Calculated properties

- YCuMgTe3 (P21/m): r²SCAN+rVV10 compression modulus 46 GPa
- CsCo2PaO6 (Cmcm): r²SCAN+U shifted to the HSE06 gap long-wavelength limit of the optical refractive index n∞ 1.97, electronic dielectric constant 3.86, refractive index at 589 nm 2.05, long-wavelength birefringence 0.256, 589 nm birefringence 0.314, Abbe value 15
- NpAc₂Cs₂S₆ (C2/m, No. 12): r²SCAN+rVV10 volume magnetization μ0M 0.089 T
- Pt₆Ni₅Mo (Immm, No. 71): r²SCAN site-resolved magnetic moment (Mo) -0.10 μB
- TaNb2Se4 (C2/m): r²SCAN second-order elastic constant C44 64.5 GPa, second-order elastic constant C55 58.6 GPa, second-order elastic constant C66 58.8 GPa, second-order elastic constant C15 -4.8 GPa, second-order elastic constant C25 17.3 GPa, second-order elastic constant C35 20.8 GPa
- TiMn₇Ca₇SrO₂₄ (R3m, No. 160): r²SCAN+U 300 K effective density of valence-band states NV 1.7e+20 cm^-3, separation of the two highest valence bands in the VBM spin channel 0.00 eV, energy distance to the opposite-spin VBM 0.05 eV
- Ba2GdTaO6 (Fm-3m): r²SCAN volume 15 A^3/atom
- GaMgSb (Pnma, No. 62): r²SCAN D(EF) with spin-orbit interaction 0.07 per eV per atom
- Ir₂Ni₄Fe (C2/m, No. 12): r²SCAN second-order elastic constant C46 4.3 GPa
- W₃O₈ (Cmmm, No. 65): r²SCAN+U interband imaginary permittivity ε″ at 3 eV 0.41, interband imaginary permittivity ε″ at 5 eV 6.2
- ScK₃F₆ (P2₁/c, No. 14): r²SCAN+SOC magnitude of the valence-band spin splitting 0.00 meV, valence-band spin-splitting coefficient α 0.00 eV Å, spin splitting ΔCB 0.00 meV, conduction-band spin-splitting constant α 0.00 eV Å
- Sm₂PrTl₃Se₆ (C2/m, No. 12): r²SCAN+rVV10 conduction-band effective mass 0.72 m_0